Computed values

Crystal  Symmetry  System  Method  Remark  Result
wurtzite zinc oxide  -  Na_Zn–Hᵢ, charge 0, Cs symmetry, local vibrational mode: the 3rd highest of 4, a bend or wag of H across its bond to O  RPBE at r²SCAN's lattice  -  ω_harm 819 cm⁻¹
hydroxylated α-Al₂O₃(0001) with a bridging OH density of 15.3 nm⁻²  -  band of the O-H stretch of weakly hydrogen-bonded OH bonded to two Al (the higher in wavenumber of 2 such; one mode per cell) at the reacting site after the step O-H* + SiMe2(NMe2)2 → O-SiMe2(NMe2)* + HNMe2, 1.4 nm² cell  rev-vdW-DF2  such values missed their lab check in r2SCAN+rVV10; the product may have lower forms  harmonic vibrational wavenumber ν̃ 3755 cm⁻¹
4H-SiC  P63mc  P on C's site next to interstitial N, 4H polytype, charge 0, C1 symmetry, local vibrational mode: the highest of 2 found about its light atoms, an asymmetric C-N-Si stretch  PBEsol at r²SCAN's lattice  -  ω_harm 1307 cm⁻¹
diamond-cubic germanium  Fd3̄m  Si_Ge–Sn_Ge, at the measured lattice, charge 0, C3v symmetry, local vibrational mode: the 2nd highest of 2, mainly a stretch of Sn-Si  RPBE  -  harmonic vibrational frequency (64-site supercell, single k-point) 362 cm⁻¹
gaseous AsCl2Br⁻  -  doublet, anion of: bromodichloroarsine  ωB97X-D3(BJ)  -  ω_1 (harmonic, 6 modes in ascending order) 29 cm⁻¹; ω_2 (harmonic, 6 modes in ascending order) 87 cm⁻¹; ω_3 (harmonic, 6 modes in ascending order) 134 cm⁻¹; ω_4 (harmonic, 6 modes in ascending order) 169 cm⁻¹; ω_5 (harmonic, 6 modes in ascending order) 233 cm⁻¹; ω_6 (harmonic, 6 modes in ascending order) 399 cm⁻¹
hydrogen-terminated silicon (100)-(2×1) with one hydrogen atom at each end of every dimer  -  band of the umbrella of CH3 bonded to C (one mode per cell) at the reacting site after the step Si-H* + Si(nPr)(OMe)3 → Si-Si(nPr)(OMe)2* + MeOH, 1.2 nm² cell  r²SCAN+rVV10  the product may have lower forms  harmonic vibrational wavenumber ν̃ 1390 cm⁻¹
gaseous MgBr2  -  name: magnesium dibromide  ωB97X-D3(BJ)  -  ω_1 (harmonic, 4 modes in ascending order) 94 cm⁻¹; ω_2 (harmonic, 4 modes in ascending order) 97 cm⁻¹; ω_3 (harmonic, 4 modes in ascending order) 204 cm⁻¹; ω_4 (harmonic, 4 modes in ascending order) 544 cm⁻¹
bixbyite In2O3  Ia-3  C on O's site next to interstitial H, charge +1, C1 symmetry, local vibrational mode: the 2nd highest of 6, a bend or wag of H across its bond to C  r2SCAN  -  ω_harm 1250 cm⁻¹; harmonic wavenumber with deuterium substituted for the hydrogen atom of the defect 943 cm⁻¹; harmonic wavenumber ν̃ with the defect's carbon-12 atom replaced by carbon-13 1246 cm⁻¹; harmonic vibrational frequency with ¹⁸O substituted for ¹⁶O at an O site 1.49 Å from the defect C atom 1247 cm⁻¹
OH-terminated α-cristobalite SiO₂(101) with 4.9 single Si-OH groups per nm²  -  band of the twist of NH2 bonded to Hf and N (mixed with the rock of NH2 bonded to Hf and N; bend of NH bonded to Hf and N; one mode per cell) at the reacting site after the step O-HfCl3* + N2H4 → O-HfCl2(NHNH2)* + HCl (earlier: HfCl4 binds at O-H and loses Cl as HCl), 1.6 nm² cell  rev-vdW-DF2  such values missed their lab check in r2SCAN+rVV10; the product may have lower forms  harmonic vibrational wavenumber ν̃ 1166 cm⁻¹
bare Cu(111)  -  gain peak (mostly the antisymmetric deformation of CH3 bonded to C) in the infrared difference spectrum (after less before, reacting groups only, field normal to the surface, 20 cm-1 line width) of the step EtSH → SEt* + H* (EtSH dissociates at a bond to H), 0.9 nm² cell  r²SCAN+rVV10  such values missed their lab check in r2SCAN+rVV10; the product may have lower forms  harmonic vibrational wavenumber ν̃ 1462 cm⁻¹
zinc-blende GaP  F-43m  N on P's site, charge 0, Td symmetry, local vibrational mode: the only one, 3-fold degenerate  r2SCAN  -  ω_harm 479 cm⁻¹; harmonic vibrational frequency (64-site supercell, single k-point) 486 cm⁻¹; harmonic frequency ω with nitrogen-15 substituted for the defect's nitrogen-14 atom 464 cm⁻¹
fluorinated rutile GeO2(110), with 5.6 terminal F and 5.6 bridging F per nm²  -  band of the skeletal bend at Ge bonded to two F and four O (mixed with the symmetric Ge-F stretch of F bonded to two Ge; 3 modes per cell), 1.1 nm² cell  PBEsol  such values missed their lab check in r2SCAN+rVV10  intensity-weighted band center in the harmonic approximation 519 cm⁻¹